First-principles data

## hydroxylated α-cristobalite SiO2(101) (single silanols, 4.9 OH/nm²), O atom (in C13H17HfO4; bonded to C and O; one of 2 alike) of the adsorbed product of the step O-Hf(MeCp)2(OMe)* + O3 → O-Hf(MeCp)(OMe)(MeCpO3)* (earlier: Hf(MeCp)2Me(OMe) binds at O-H and loses Me as CH4), surface concentration Γ = 0.61 nm⁻²
r2SCAN ΔSCF on r2SCAN+rVV10 geometries results
remark: not checked against measurements; the product may have lower forms
initial-state part of the O 1s shift (relative to O bonded to O in gaseous O3): -0.89 eV

## a-HfO2-coated a-SiO2, O atom (bonded to 3 Hf at 2.04 to 2.09 Å; 2.2 Å from the defect's centre; 5.2 Å into the amorphous HfO2 from the interface) at an O vacancy (charge +1; spin moment 1 μB; 5.5 Å into the amorphous HfO2 from the interface) in a stack
PBEsol ΔSCF on HSE06 geometries results
remark: atoms' shifts narrowly missed their lab check; one small model of the interface
initial-state part of the O 1s shift (relative to the mean line inside the amorphous HfO2 without the defect): 0.23 eV
final-state (screening) part of the O 1s shift (relative to the mean line inside the amorphous HfO2 without the defect): -0.06 eV

## hydroxylated α-Al2O3(0001) (15.3 bridging OH/nm²), O atom (in C2H6AlO3; bonded to 2 O) of the adsorbed product of the step O-AlMe2* + O3 → O-AlMe(CH2-OOOH)* (earlier: AlMe3 monomer binds at O-H and loses Me as CH4), surface concentration Γ = 0.73 nm⁻²
r2SCAN ΔSCF on r2SCAN+rVV10 geometries results
remark: not checked against measurements; the product may have lower forms
initial-state part of the O 1s shift (relative to O bonded to 2 O in gaseous O3): -6.13 eV

## InGaZnO4 [#10], Mg at the Zn position paired with interstitial O, Ga and Zn ordered in rows, charge +2, atom: O with 2 O at 1.46 to 1.51 Å, 1 In at 2.29 Å and 1 Mg at 2.39 Å, part of the defect
r2SCAN ΔSCF results
remark: such values missed their lab check
initial-state part of the O 1s shift (relative to the mean over O's sites in the perfect crystal): 5.48 eV

## nitrided SiO2 layer on (110)-oriented Si, O atom (bonded to 2 Si at 1.61 to 1.64 Å with an angle of 161°; 3.1 Å from the defect's centre; 0.7 Å into the amorphous SiO2 from the interface) at a Si dangling bond (backed by three Si, a centre of the Pb family) (charge 0; spin moment 1 μB; 0.8 Å into the Si from the interface) in a stack
PBEsol ΔSCF on HSE06 geometries results
remark: atoms' shifts narrowly missed their lab check; one small model of the interface
initial-state part of the O 1s shift (relative to the mean line inside the amorphous SiO2 without the defect): 0.07 eV
final-state (screening) part of the O 1s shift (relative to the mean line inside the amorphous SiO2 without the defect): -0.98 eV

## monoclinic HfO2, N interstitial paired with the N interstitial, charge +2, on the O site with 3 Hf at 2.04 to 2.14 Å, atom: O with 1 N at 1.31 Å and 3 Hf at 2.12 to 2.72 Å, 1.3 Å from the defect
r2SCAN ΔSCF results
remark: such values missed their lab check
initial-state part of the O 1s shift (relative to the same site in the perfect crystal): 3.41 eV

## Si(111), with one H on each top Si atom, O atom (bonded to Ru, and to Si of the surface; one of 2 alike) of intact adsorbed RuO4, coverage 0.87 per nm²
r2SCAN ΔSCF on r2SCAN+rVV10 geometries results
remark: not checked against measurements; at best metastable, as a reacted form is lower; a bond of the surface opens
initial-state part of the O 1s shift (relative to O bonded to Ru in gaseous RuO4): -1.92 eV